{"compound": "amorphous SiO2 with a surface OH density of 4.1 nm⁻²", "system": "etch step (*O)SiF3 + H2S(g) → *OH + SiF3(SH)(g) (H2S breaking the last Si-O back bond; once the site has reacted with 2 HF), at the Si atom initially coordinated to three F at 1.56, 1.57 and 1.57 Å and one O at 1.60 Å, breaking the 1.60 Å bond, 1.45 nm² supercell", "method": "r2SCAN+rVV10", "remark": "one patch of a glass that a learned potential made; one site of one small amorphous model; the surface is metastable, as it has a lower form", "theoretical HOMO–LUMO gap of the thin slab before the step, including surface states [eV]": 6.43, "theoretical thin-slab band gap including surface states after the reaction step and removal of any gaseous product [eV]": 6.39}
{"compound": "F interstitial in low-density amorphous InGaZnO4 (5.53 g/cm³)", "system": "fluoride when the charge is -1, F bridging In, In and Zn at 2.20, 2.20 and 2.30 Å respectively, Fermi level at the CB minimum, μ_F taken from ½F2", "method": "r²SCAN", "remark": "a learned potential made the glass; not checked against measurements; one site in one model", "formation energy in charge state -1 [eV]": -3.19}